DFT results

Formula  Space group  Theory  EFG tensor eigenvalue Vzz for Rb [×10²¹ V/m²]  Quadrupole asymmetry parameter for rubidium  Rb quadrupolar coupling constant CQ (absolute value) [MHz]  Highest ν_NQR(Rb) [MHz]  EFG tensor eigenvalue Vzz for Cr [×10²¹ V/m²]  Quadrupole asymmetry parameter for chromium
rubidium chromium chloride RbCr₂Cl₆  No. 162  r2SCAN+U+rVV10  -3.94  0.28  12.7  6.45  5.37  0.04